{"formula": "orthorhombic Bi2Fe4O9", "sg": "Pbam", "xc": "DFT-HSE06", "enthalpy of formation [eV per atom]": -1.56}